Calculated properties

We ran r2SCAN+rVV10 on wurtzite ZnO with Li on 4.17% of the cation sites and Al on 4.17% of the cation sites (stress-free, one quasi-random Zn44Li2Al2O48 cell) (remark: not checked against measurements) and found that its lattice constant a is 3.214 Å and its lattice constant c is 5.173 Å.
When the reaction AlClI3* → AlI3* + Cl* on Al/Co-terminated CoAl(110) is calculated with r2SCAN+rVV10//rev-vdW-DF2 (remark: the same calculation in rev-vdW-DF2 missed its lab check; a lower path, on which other bonds change too, may exist; the saddle is mainly another motion than the bond's breaking; the slab's lower magnetic state isn't used), the activation barrier from the adsorbed reactant is 0.64 eV.
When the gas-phase dissociative electron attachment e⁻ + BCl3(SMe2) → BCl2(SMe2)⁻ (as loosely held pieces) + Cl is calculated with B2GP-PLYP-D3(BJ)//ωB97X-D3(BJ) (remark: not checked against measurements), the thermochemical threshold energy at 0 K is 3.67 eV.
We ran r2SCAN ΔSCF on HSE06 geometries on an O atom (bonded to 1 H at 0.97 Å and 2 Hf at 2.19 Å; bonded to the added H; 0.7 Å into the monoclinic HfO2 from the interface) at an O vacancy with added 2 H (charge +4; 1.6 Å into the monoclinic HfO2 from the interface) in a stack of amorphous SiO2 with a monoclinic HfO2(001) overlayer (remark: atoms' shifts narrowly missed their lab check; one small model of the interface; the passivant doesn't stay bonded at the defect) and found that its core-level O 1s binding-energy shift (relative to the mean line inside the monoclinic HfO2 without the defect) is 2.99 eV.
We ran B2GP-PLYP-D3(BJ)//ωB97X-D3(BJ) on the gas-phase dissociative ionization e⁻ + Ir(C5Me5)(CO)2 → Ir(C5Me5)(CO)⁺ + CO + 2 e⁻ (remark: not checked against measurements) and found that its thermochemical threshold energy at 0 K is 9.23 eV.
We ran r2SCAN+rVV10 on tetragonal (P42/nmc) ZrO2 with Ce on 12.5% of the cation sites (clamped to the polar phase's (111) plane at +2% biaxial strain, in its own lowest orientation, one quasi-random Zr28Ce4O64 cell) (remark: this method missed its lab check; the tetragonal cell is distorted, and is tetragonal only on average) and found that its mean static permittivity (at fixed strain) is 65.3, its static permittivity normal to the film (at fixed strain, with its fourfold axis at about 55° to the film's normal) is 32.2, its lowest principal static permittivity (at fixed strain) is 20.6, its middle principal static permittivity (at fixed strain) is 40.3 and its highest principal static permittivity (at fixed strain) is 135.0.
When gaseous As4O6 (SMILES O1[As]2O[As]3O[As]1O[As](O2)O3) (from the crystal with space group Fd-3m, 2 formula units per primitive cell) is calculated with rev-vdW-DF2, the dipole moment is 0.01 D, the lowest harmonic wavenumber is 172 cm-1 and the mean As-O bond length is 1.821 Å.
We ran HSE06 ΔSCF on r2SCAN+rVV10 geometries on a C atom (bonded to H and 2 C; one of 5 alike) of intact adsorbed SiPh(OMe)3 on surface-hydroxylated m-HfO2(-111) (2.3 OH_t and 2.3 OH_br per nm²) (adsorbed at a surface density of 0.76 × 10¹⁴ per cm²) (remark: its lab check passed, but had no case like this) and found that its core-level C 1s binding energy (from the vacuum level of the adsorbate-free surface, calibrated to one measured line) is 289.43 eV.
When wurtzite AlN doped with 4.17% Lu on the cation sites (0 GPa, one Al46Lu2N48 quasirandom supercell, spatially uniform +P to −P switching through P6_3/mmc) is calculated with DFT-PBEsol (remark: the same calculation in r2SCAN+rVV10 missed its lab check; real films switch at far lower fields), the intrinsic coercive field from the path's steepest slope (forward) is 26.0 MV/cm and the intrinsic coercive field from the path's steepest slope (backward) is 26.0 MV/cm.
When one Pt atom on free-standing graphene with a six-atom hole (one ring) whose 6 rim atoms each carry one F is calculated with HSE06+rVV10 on r2SCAN+rVV10 geometries (remark: the same calculation in r2SCAN+rVV10 missed its lab check), the energy relative to the free atom (at the transition state for passing through) is 0.28 eV and the energy relative to an adatom on the pristine sheet (at the transition state for passing through) is 1.88 eV.
We ran r2SCAN+rVV10 on the removal of one surface atom as H2O(g) on α-cristobalite SiO2(101) with an initial single-silanol density of 4.9 nm⁻², following HCl adsorption at 2.5 nm⁻² (simulation cell with a 1.63 nm² cross-section parallel to the surface) (remark: not checked against measurements; an upper bound) and found that its removal energy (at the easiest site found, with any ligands taken from the surface) is 0.86 eV.
When the activated complex of the gas-phase reaction in which Si2H6 silylates CrO2Cl2 to yield CrO2(SiH3)Cl and SiH3Cl (singlet-state reaction) is calculated with ωB97X-D3(BJ), the Si-Cl distance (forming bond) is 2.48 Å and the Si-Cl Mayer bond order (forming bond) is 0.42.
We ran RPBE ΔSCF on r2SCAN+rVV10 geometries on a Hf atom (bonded to 4 N) of intact adsorbed Hf(NMe2)4 on bare (110)-oriented tungsten surface (adsorbed at a surface density of 0.88 × 10¹⁴ per cm²) (remark: not checked against measurements; at best metastable, as a reacted form is lower; less sure for a transition metal in a compound) and found that its core-level Hf 4f7/2 binding-energy shift (relative to Hf bonded to 4 N in gaseous Hf(NMe2)4, after adding the adsorbate-free surface's work function) is -0.39 eV.
We ran r2SCAN-D4/SMD//B3LYP-D4 with 12 explicit outer waters on the aqueous equilibrium [VO2(H2O)4]⁺ + H4SiO4 ⇌ [VO(H3SiO4)(OH)(H2O)3]⁺ + H2O (ligand, in any protonation state: silicate) (remark: not checked against measurements, and ωB97M-V/SMD's mean absolute error on binding constants is 1.8 log units) and found that its log10 of the equilibrium constant at 25 °C is -3.5.
We ran optB88-vdW//rev-vdW-DF2 on CH2CCH* → CHCCH* + H* on the Al-terminated RuAl(100) surface (remark: the same calculation in rev-vdW-DF2 missed its lab check) and found that its activation barrier from the adsorbed reactant is 1.61 eV.
When Ta(CH3)3(NH2)Cl2* + H* → Ta(CH3)2(NH2)Cl2* + CH4* on the N-terminated ε-TaN(10-11) surface is calculated with rev-vdW-DF2 (remark: the barrier may be far too high, as the path may not begin at the reactant's lowest pose; the path may not begin at the reactant's pose), the Ta-C distance in the transition state (breaking bond) is 2.39 Å, the C-H distance in the transition state (forming bond) is 1.65 Å, the magnitude of the transition state's imaginary frequency (rigid slab) is 323 cm-1, the net Bader charge on the adsorbate in the transition state is -0.65 e and the zero-point correction to the forward barrier is -0.06 eV.
When AlF3* → AlF2* + F* on the Al-terminated Al3Ta(110) surface is calculated with r2SCAN+rVV10//rev-vdW-DF2 (remark: the same calculation in rev-vdW-DF2 missed its lab check; the top lies below the separated reactants or products), the activation barrier from the adsorbed reactant is 0.85 eV and the energy of the transition state relative to the gas-phase reactant is -1.84 eV.
We ran r2SCAN+rVV10 on t-phase ZrO2 (space group P42/nmc) with 3.12 cation% Gd and 3.12 cation% Nb (zero external stress, random alloy modelled by one Zr30GdNbO64 SQS) and found that its density is 6.166 g/cm³ and its effective polar phonon frequency is 210 cm-1.
When gaseous W(OH)2F4 is calculated with ωB97X-D3(BJ), the dipole moment is 3.25 D.
We ran ωB97M-V/C-PCM//B3LYP-D4 on aqueous-phase Si–N bond breaking by HF in silicon nitride modeled by the Si(NH2)3-NHSiH3 cluster (associative pathway, 3 additional explicit waters, etchant concentration 1 mol/L) (remark: this method missed its lab check; the change with temperature is unreliable; probably overstates the barrier, as another protonated group would leave first; ωB97M-V's Si-N barriers are far below those from measured etch rates) and found that its log10 of the Eyring rate per bond in s⁻¹ (80 °C, 1 mol/L of etchant) is 3.2.
When the reaction Ga(C2H5)3(g) + H* → Ga(C2H5)2* + C2H6(g) (exchange with a surface group; the molecule's C atom bonds to the surface group's H atom, and the rest of the molecule stays on the surface) at a surface P atom on H:InP(001)-2×2 (one H atom per surface dimer, 1.39 nm² supercell) is calculated with r2SCAN+rVV10, the C-H distance at the transition state (a bond that the reaction forms) is 1.52 Å, the Ga-C distance at the transition state (a bond that the reaction breaks) is 2.17 Å, the P-H distance at the transition state (a bond that the reaction breaks) is 1.64 Å and the lower bound on the transition state's imaginary frequency is 935 cm-1.
We ran harmonic transition-state theory on rev-vdW-DF2 on the reaction Ru(MeCp)* → Ru* + (MeCp)* on Ru(0001) (remark: this method missed its lab check on barriers; DFT didn't follow the whole path) and found that its log10 of the forward rate constant in s⁻¹ (200 °C) is 4.8, its log10 of the forward rate constant in s⁻¹ (300 °C) is 6.0, its log10 of the forward rate constant in s⁻¹ (400 °C) is 6.8 and its log10 of the backward rate constant in s⁻¹ (300 °C, per site at unit coverages) is 6.4.
We ran rev-vdW-DF2//r2SCAN+rVV10 on the etch step *ZrF5 + HF(g) → *ZrF5-F + H (on 1 O) (HF splitting its H-F bond) on fluorinated monoclinic ZrO2(-111), with 18.0 F per nm² (computational cell spanning 1.33 nm² in the surface plane) (remark: not checked against measurements; the surface is metastable, as it has a lower form) and found that its adsorption energy before reaction (negative if bound) is -0.62 eV.
We ran PW6B95-D3(BJ)//ωB97X-D3(BJ) on the bimolecular gas-phase insertion step SiF2 + GeCl4 → GeCl3SiClF2 (remark: the same calculation in ωB97M-V missed its lab check on activation energies) and found that its activation enthalpy at 298 K (from separated reactants, singlet path) is 41.9 kJ/mol.